With r²SCAN+rVV10, we obtain for a C atom (in C2H3O2; bonded to 2 O and C) of the adsorbed product of the step OH* + AcOH → OAc* + H2O on hydroxylated rutile SnO₂(110) with 4.7 terminal and 4.7 bridging OH per nm² (adsorption density 0.78 nm⁻²) (remark: the product may have lower forms) a shortest C–O bond of 1.24 Å, a length of the longest carbon–oxygen bond of 1.30 Å, a C–C bond length of 1.50 Å and a z coordinate relative to the highest non-hydrogen atom of the slab without adsorbate of 1.1 Å.
Calculations on a C atom (in C2H3O2; bonded to 2 O and C) of reacted acetic acid (split into C2H3O2 (on Al) and H (on O)) on bare, unpassivated amorphous Al₂O₃ (adsorption density 0.90 nm⁻²) with r²SCAN+rVV10 (remark: one small patch, and a learned potential made the glass; other products may be lower) yield a shortest C–O bond of 1.23 Å, a length of the longest carbon–oxygen bond of 1.31 Å, a C–C bond length of 1.50 Å and a z coordinate relative to the highest non-hydrogen atom of the slab without adsorbate of 2.6 Å.